Simulation summary

gas-phase reaction B(tBu)3 → BH(tBu)2 + Me2C=CH2 by PBE0-D3(BJ) (remark: the same calculation in ωB97M-V missed its lab check) → activation enthalpy at 298 K (one step) 116.6 kJ/mol, activation entropy at 298 K and 1 bar (one step) -6 J/(mol K)
the gas-phase reaction Hf(N(CH3)2)4 + cyclo[CH2SiH2CH2SiH2] → Hf(CH2SiH2CH2SiH2N(CH3)2)(N(CH3)2)3, second reactant: a molecular model of a carbosilane ring of two Si; surface modeled: a low-k organosilicate by r2SCAN-D4//ωB97X-D3(BJ) (remark: not checked against measurements; another of the model's groups binds in the highest saddle, which may lie too low) → activation enthalpy at 298 K (from separated reactants, singlet path) 28.5 kJ/mol
the gas-phase reaction SiMe3(NHEt) → SiHMe3 + HN=CHMe by ωB97M(2)//PBE0-D3(BJ) (remark: not checked against measurements) → activation enthalpy at 298 K (one step) 330.1 kJ/mol
gas-phase reaction HfCl4 + Si(NH2)3 → HfCl3 + SiCl(NH2)3, second reactant: a molecular model of a K centre, which is a threefold Si with an unpaired electron; surface modeled: silicon nitride by PW6B95-D3(BJ)//ωB97X-D3(BJ) (remark: not checked against measurements; the saddle lies below the separated products; another of the model's groups binds in the highest saddle, which may lie too low; strong spin-orbit coupling is left out) → activation enthalpy at 298 K (from separated reactants, doublet path) -74.2 kJ/mol
gas-phase reaction TeEt2 → TeHEt + C2H4 by r2SCAN-D4//PBE0-D3(BJ) (remark: not checked against measurements; the program warned about an electronic state) → activation enthalpy at 298 K (one step) 213.7 kJ/mol
gas-phase reaction WCl5 + Si(NH2)4 → W(NH2)Cl4 + SiCl(NH2)3, second reactant: a molecular model of an amino group; surface modeled: silicon nitride by r2SCAN-D4//ωB97X-D3(BJ) (remark: not checked against measurements; another of the model's groups binds in the highest saddle, which may lie too low; strong spin-orbit coupling is left out) → activation enthalpy at 298 K (from separated reactants, doublet path) -18.6 kJ/mol
the gas-phase reaction MoO2(tBu-amd)2 + NH3 → MoO2(NH2)(tBu-amd) + HtBu-amd, tBu-amd: N,N'-di-tert-butylacetamidinato by ωB97M-V//PBE0-D3(BJ) (remark: not checked against measurements; the barrier from the reactants' complex may be much higher) → activation enthalpy at 298 K (one step, from separated reactants) 80.1 kJ/mol, Gibbs energy of activation at 298 K and 1 bar (one step, from separated reactants) 132 kJ/mol, Gibbs energy of activation at 500 K and 1 bar (one step, from separated reactants) 166 kJ/mol, Gibbs energy of activation at 700 K and 1 bar (one step, from separated reactants) 200 kJ/mol
gas-phase reaction Al(CH3CH(CH2)CH3)2(acac) → AlH(CH3CH(CH2)CH3)(acac) + CH3C(CH2)CH3, acac: acetylacetonate by r2SCAN-D4//PBE0-D3(BJ) (remark: the same calculation in ωB97M-V missed its lab check on main-group barriers) → activation enthalpy at 298 K (one step) 183.6 kJ/mol
the gas-phase ligand exchange Cu(acac)2 + SiH2Cl2 → CuH(acac) + SiHCl2OC(CH3)(CHC(CH3)(O)), acac: acetylacetonate by r2SCAN-D4//ωB97X-D3(BJ) (remark: not checked against measurements; the saddle lies below the separated products) → activation enthalpy at 298 K (from separated reactants, doublet path) 46.1 kJ/mol
the gas-phase reaction CH3NC(CH3)NCO → CH3NCCH2 + NHCO by PBE0-D3(BJ)//ωB97M-V (remark: the same calculation in ωB97M-V missed its lab check on main-group barriers) → activation enthalpy at 298 K (one step) 179.7 kJ/mol
gas-phase reaction AlH2(iPr-amd) → AlH2(CH3) + CH3CH(CH3)NCNCH(CH3)CH3, iPr-amd: N,N'-diisopropylacetamidinate by optB88-vdW//PBE0-D3(BJ) (remark: the same calculation in ωB97M-V missed its lab check on main-group barriers; the saddle lies below the separated products; a bond opens before this saddle, over an unknown barrier) → activation enthalpy at 298 K (one step) 222.1 kJ/mol
the gas-phase reaction Nb(NtBu)(OiPr)3 → Nb(NtBu)(OH)(OiPr)2 + propene by ωB97M(2)//PBE0-D3(BJ) (remark: not checked against measurements) → activation enthalpy at 298 K (one step) 261.3 kJ/mol
gas-phase reaction Hf(CH3)2Cp2 + Si(OH)(NH2)3 → Hf(OSi(NH2)3)(CH3)2Cp + CpH, second reactant: a molecular model of a silanol on nitride; surface modeled: silicon nitride by PW6B95-D3(BJ)//ωB97X-D3(BJ) (remark: not checked against measurements; part of the path wasn't followed, so the barrier may be higher) → activation enthalpy at 298 K (from separated reactants, singlet path) 67.9 kJ/mol
gas-phase abstraction reaction of WCl₆ with CH₃ to give WCl₅ and CH₃Cl by PW6B95-D3(BJ)//ωB97X-D3(BJ) (remark: the same calculation in ωB97M-V missed its lab check on activation energies; strong spin-orbit coupling is left out) → activation enthalpy at 298 K (from separated reactants, doublet path) -12.5 kJ/mol
gas-phase abstraction reaction of MoO₂Br₂ with CH₃ to give MoO₂Br and CH₃Br by PW6B95-D3(BJ)//ωB97X-D3(BJ) (remark: the same calculation in ωB97M-V missed its lab check on activation energies; the saddle lies below the separated products) → activation enthalpy at 298 K (from separated reactants, doublet path) 28.4 kJ/mol
the gas-phase reaction Al(CH3CH(CH3)O)I2 → AlHI2 + CH3C(CH3)O by optB88-vdW//PBE0-D3(BJ) (remark: the same calculation in ωB97M-V missed its lab check on main-group barriers; the saddle lies below the separated products) → activation enthalpy at 298 K (one step) 105.8 kJ/mol
gas-phase reaction Y(OEt)3 → Y(OH)(OEt)2 + C2H4 by ωB97M(2)//PBE0-D3(BJ) (remark: not checked against measurements) → activation enthalpy at 298 K (one step) 279.0 kJ/mol
ligand redistribution NbF₅(g) + Si₂H₆(g) → NbHF₄(g) + SiH₃SiH₂F(g) by r2SCAN-D4//ωB97X-D3(BJ) (remark: not checked against measurements) → activation enthalpy at 298 K (from separated reactants, singlet path) 70.7 kJ/mol
gas-phase reaction Si(NMe2)3(OtBu) → Si(NMe2)3(OH) + Me2C=CH2 by ωB97M(2)//PBE0-D3(BJ) (remark: not checked against measurements) → activation enthalpy at 298 K (one step) 240.7 kJ/mol
gas-phase reaction Zn(NiPr2)2 → ZnH(NiPr2) + iPrN=CMe2 by CCSD(T)//PBE0-D3(BJ) (remark: not checked against measurements) → activation enthalpy at 298 K (one step) 166.9 kJ/mol
MoO₂F + HF abstraction channel of the gas-phase H + MoO₂F₂ reaction by CCSD(T)//ωB97X-D3(BJ) (remark: the same calculation in ωB97M-V missed its lab check on activation energies; its basis overbinds saddles with such heavy atoms, so the barrier is probably too low) → activation enthalpy at 298 K (from separated reactants, doublet path) 57.2 kJ/mol
gas-phase reaction SnCl3(NHiPr) → SnHCl3 + HN=CMe2 by r2SCAN-D4//PBE0-D3(BJ) (remark: not checked against measurements) → activation enthalpy at 298 K (one step) 189.3 kJ/mol
the gas-phase reaction Si(CH3)2(N(CH3)2)2 + SiF(OH)(OSiH3)2 → Si(CH3)2(N(CH3)2)(OSiF(OSiH3)2) + HN(CH3)2, second reactant: a molecular model of a silanol beside a fluoride; surface modeled: silica by r2SCAN-D4//ωB97X-D3(BJ) (remark: not checked against measurements; part of the path wasn't followed, so the barrier may be higher) → activation enthalpy at 298 K (from separated reactants, singlet path) 15.5 kJ/mol
gas-phase reaction vtms → SiH(CH3)3 + C2H2, vtms: vinyltrimethylsilane, SiC5H12 by rev-vdW-DF2//PBE0-D3(BJ) (remark: the same calculation in ωB97M-V missed its lab check on main-group barriers) → activation enthalpy at 298 K (one step) 340.8 kJ/mol
gas-phase reaction LaMe3 + NH3 → LaMe2(NH2) + CH4 by ωB97M-V//PBE0-D3(BJ) (remark: not checked against measurements; the reactants first form a complex; the barrier from the reactants' complex may be much higher) → activation enthalpy at 298 K (one step, from separated reactants) -42.9 kJ/mol, Gibbs energy of activation at 298 K and 1 bar (one step, from separated reactants) 1 kJ/mol, Gibbs energy of activation at 500 K and 1 bar (one step, from separated reactants) 31 kJ/mol, Gibbs energy of activation at 700 K and 1 bar (one step, from separated reactants) 61 kJ/mol
gas-phase reaction SiMe4 + NH3 → SiMe3(NH2) + CH4 by ωB97M(2)//PBE0-D3(BJ) (remark: not checked against measurements; the barrier from the reactants' complex may be much higher) → activation enthalpy at 298 K (one step, from separated reactants) 224.0 kJ/mol
gas-phase reaction Mo(NtBu)2(NMe2)2 + HF → Mo(NtBu)2F(NMe2) + HNMe2 by r2SCAN-D4//PBE0-D3(BJ) (remark: not checked against measurements; the reactants first form a complex; the barrier from the reactants' complex may be much higher) → activation enthalpy at 298 K (one step, from separated reactants) -37.9 kJ/mol
gas-phase reaction AlEt2Cl + HF → AlEtFCl + C2H6 by ωB97M-V//PBE0-D3(BJ) in PySCF (remark: not checked against measurements; the reactants first form a complex; the barrier from the reactants' complex may be much higher) → activation enthalpy at 298 K (one step, from separated reactants) -22.2 kJ/mol
gas-phase reaction YI3 + H2O → YI2(OH) + HI by CCSD(T)//PBE0-D3(BJ) (remark: not checked against measurements; the saddle lies below the separated products; the reactants first form a complex; the barrier from the reactants' complex may be much higher) → activation enthalpy at 298 K (one step, from separated reactants) -21.8 kJ/mol
gas-phase reaction Al(MeCp)I2 → AlHI2 + cyclo[C(CH2)CHCHCHCH] by RPBE//PBE0-D3(BJ) (remark: the same calculation in ωB97M-V missed its lab check on main-group barriers; a bond opens before this saddle, over an unknown barrier) → activation enthalpy at 298 K (one step) 173.1 kJ/mol
the gas-phase abstraction TaCl5 + CH3 → TaCl4 + CH3Cl by PBE0-D3(BJ)//ωB97X-D3(BJ) (remark: the same calculation in ωB97M-V missed its lab check on activation energies; strong spin-orbit coupling is left out) → activation enthalpy at 298 K (from separated reactants, doublet path) 25.8 kJ/mol
the gas-phase protolysis Zn(CH3)2 + HCl → Zn(CH3)Cl + CH4 by PW6B95-D3(BJ)//ωB97X-D3(BJ) (remark: the same calculation in ωB97M-V missed its lab check on activation energies) → activation enthalpy at 298 K (from separated reactants, singlet path) 27.8 kJ/mol